Sn3ZrS8 in P3m1, No. 156, Pb_Sn defect (site 3 of 3), Pb doping level: 16.7%
functional: vdW-DF-C09
calculated widest gap near the Fermi level: 0.642 eV
calculated gap between filled and empty levels: 0.642 eV

Ge3SSeTe in Cm, No. 8, (010) facet, 4.0-Å-thick slab
functional: PBEsol
calculated smallest direct gap: 1.045 eV